Simulation summary

Lu2Sn2O7 (Fd-3m) by r2SCAN → density 8.50 g/cm³, energy above competing phases -18 meV/atom, cohesive energy 5.98 eV/atom